Simulation summary

With r²SCAN, we obtain for FeCo$_{2}$ in No. 164 a maximum local magnetic moment of 2.85 Bohr magnetons, a volume magnetization μ$_{0M}$ of 2.22 T, an absolute spin polarisation at the Fermi level of 63 % and an energy of the lowest non-ferromagnetic order relative to the ferromagnetic state of 141 meV per magnetic atom.